{"compound": "Al2SeS", "space_group": "Pmn21", "method": "r²SCAN", "ρ_calc [g/cm3]": 2.753, "mean nearest-neighbour (NN) spacing [Å]": 2.338, "cell parameter a [Å]": 3.726, "b lattice parameter [Å]": 5.719, "c-axis lattice parameter [Å]": 9.339, "average distance from the Al site to its 4 nearest neighbors [Å]": 2.424}
{"compound": "Fe-Pt-Ni compound Fe3PtNi2", "space_group": "Cmmm", "method": "MACE-MPA-0 (machine-learned potential)", "Hill-averaged shear modulus G_H [GPa]": 75.17, "Young's modulus (Voigt–Reuss–Hill average) [GPa]": 197.9, "Hill-averaged Poisson ratio": 0.316, "polycrystalline longitudinal elastic wave velocity v_l [km s⁻¹]": 5.099, "aggregate shear-wave velocity V_S [km s⁻¹]": 2.643, "Debye temperature (elastic) [K]": 381.1}
{"compound": "La-Pt-Pd compound LaPt4Pd", "space_group": "P-6m2", "method": "PET-MAD-S 1.6 (machine-learned potential)", "elastic stiffness c44 [GPa]": 58.26, "Hill-averaged Poisson ratio": 0.323, "polycrystalline longitudinal elastic wave velocity v_l [km s⁻¹]": 4.074, "aggregate shear-wave velocity V_S [km s⁻¹]": 2.083, "Debye temperature (elastic) [K]": 262.3}
{"compound": "SnBr4", "space_group": "I-42m", "method": "r2SCAN+D3(BJ)", "minimum optical phonon frequency ω_min at the Γ point (imaginary modes negative) [cm⁻¹]": 40.12}
{"compound": "niobium sulfide (Nb2S5)", "space_group": "C2/m", "method": "LDA", "remark": "doubtful: it includes the strain energy of another functional's geometry", "formation energy per atom [eV/atom]": -0.74}
{"compound": "ZnMoN2", "space_group": "P63/mmc", "method": "r²SCAN", "remark": "without LO-TO splitting", "top zone-centre optical mode [cm⁻¹]": 739}
{"compound": "wolframite-type InVO4", "space_group": "P2/c", "system": "-3% biaxial strain in the (001) plane", "method": "MACE-MPA-0 (machine-learned potential)", "strain energy [meV per atom]": 16.95, "mean in-plane stress σ_∥ (positive = tensile) [GPa]": -8.329}
{"compound": "barium platinum phosphide (Ba4PtP)", "space_group": "P2/m", "system": "(010) biaxial strain, ε = +0.5%", "method": "PBEsol", "V/N [Å³/atom]": 46.0}